| Formula | System | Functional | Remark | Result |
|---|---|---|---|---|
| amorphous In-Ga-Zn oxide (In:Ga:Zn = 3:1:1) | O atom (bonded to 2 In and 1 Ga; 1.84 Å from the defect) at interstitial H (charge +1; as a hydroxyl; nearest metals Zn at 2.3 Å, In at 2.6 Å, In at 2.6 Å, In at 2.6 Å and In at 3.0 Å) | HSE06 on r2SCAN geometries | such values missed their lab check; a learned potential made the glass; the structure isn't a minimum in HSE06; includes a lasting rearrangement of the glass | quadrupole coupling C_Q of ¹⁷O 3.94 MHz |
| amorphous ternary oxide containing indium and zinc in a mole ratio of 5 to 1 | O atom (bonded to 4 In; 2.13 Å from the defect) at an O vacancy (charge +2; the missing O was bonded to 4 In; nearest metals In at 2.3 Å, In at 2.7 Å, In at 2.7 Å, In at 2.9 Å and In at 3.5 Å) | HSE06 on r2SCAN geometries | such values missed their lab check; a learned potential made the glass; includes a lasting rearrangement of the glass | quadrupole coupling C_Q of ¹⁷O 2.63 MHz |
| amorphous ternary oxide containing gallium and zinc in a mole ratio of 1 to 1 | O atom (bonded to 1 Ga and 2 Zn; 3.65 Å from the defect) at interstitial H (charge +1; as a hydroxyl; nearest metals Zn at 2.3 Å, Ga at 2.6 Å, Ga at 2.6 Å, Zn at 2.6 Å and Zn at 2.7 Å) | r²SCAN | such values missed their lab check; a learned potential made the glass | quadrupole coupling C_Q of ¹⁷O 4.88 MHz; field-gradient asymmetry η 0.79 |
| amorphous In-Ga-Zn oxide (In:Ga:Zn = 2:3:1) | O atom (bonded to 1 In and 2 Ga at 1.83 to 2.13 Å) (the higher in coupling of 2 such), defect-free, quenched sample 7 | HSE06 on r2SCAN geometries | such values missed their lab check; a learned potential made the glass | quadrupole coupling C_Q of ¹⁷O 5.78 MHz |
| amorphous In-Zn oxide (In:Zn = 2:1) | O atom (bonded to 3 In and 1 Zn; 2.77 Å from the defect) at interstitial H (charge -1; as H on metal; nearest metals Zn at 1.9 Å, In at 2.0 Å, Zn at 2.1 Å, Zn at 2.8 Å and In at 3.3 Å) | r²SCAN | such values missed their lab check; a learned potential made the glass; usually not the lowest form at this charge | quadrupole coupling C_Q of ¹⁷O 2.44 MHz; field-gradient asymmetry η 0.50 |
| In-Ga-Zn oxide (amorphous, 5:1:3 metal atomic ratio) | O atom (bonded to 2 In and 2 Zn; 3.54 Å from the defect) at an O vacancy with one H 2.5 Å away (charge -1; as H on metal; the missing O was bonded to 2 In, 1 Ga and 1 Zn; the metals nearest to the vacant site are In at 1.8 Å, In at 1.9 Å, In at 2.7 Å, In at 3.3 Å and Ga at 3.6 Å) | HSE06 on r2SCAN geometries | such values missed their lab check; a learned potential made the glass; it may ionize in a larger cell; metals trap two of the electrons, and in HSE06 such forms are almost never as stable as charge +1 | quadrupole coupling C_Q of ¹⁷O -2.41 MHz |
| amorphous ternary oxide containing indium and gallium in a mole ratio of 2 to 1 | O atom (bonded to 4 In; 3.76 Å from the defect) at an O vacancy (charge 0; the missing O was bonded to 2 In and 1 Ga; nearest metals In at 1.7 Å, In at 1.9 Å, Ga at 2.0 Å, In at 3.6 Å and In at 3.8 Å) | LAK on r2SCAN geometries | such values missed their lab check; a learned potential made the glass | quadrupole coupling C_Q of ¹⁷O 2.93 MHz |
| In-Ga-Zn oxide (amorphous, 3:2:1 metal atomic ratio) | O atom (bonded to 1 In, 1 Ga and 1 Zn at 1.83 to 2.13 Å), melt-quench model no. 3, without defects | r²SCAN | such values missed their lab check; a learned potential made the glass | quadrupole coupling C_Q of ¹⁷O 5.09 MHz; field-gradient asymmetry η 0.60 |